Computed values

BiPd3Cs2 in R-3m
functional: r²SCAN
net moment: 0.00 μB per atom

InNi6Sb in I4/mmm
functional: r²SCAN
theoretical band gap: 0.00 eV